{"formula": "Ga3Al2As3Sb2", "sg": "R3m", "case": "(11-20) face, 4.1 Å film", "xc": "DFT-PBEsol", "VBM depth below vacuum [eV]": 5.22}
{"formula": "CsNa2BO3", "sg": "Pmmn", "case": "(100) face, 11.7 Å film", "xc": "DFT-PBE", "VBM depth below vacuum [eV]": 3.98}
{"formula": "GaAl2As3", "sg": "P3m1", "case": "(11-20) surface, 10.0 Å film", "xc": "r²SCAN+D4", "VBM depth below vacuum [eV]": 5.47}
{"formula": "ordered ZnS0.8Te0.2", "sg": "I-4m2", "case": "(100) face, 5.9 Å film", "xc": "r²SCAN+D3(BJ)", "VBM depth below vacuum [eV]": 5.19}